Calculations on TlCdCrBr6 (P312) with DFT-HSE06 yield a maximum atom-resolved spin moment of 3.030 μ_B.
With HLE16, we obtain for C₁₂H₂₀CoN₂O₁₂ (#12) (at a pressure of 2 GPa) a maximum atom-resolved spin moment of 2.687 μ_B.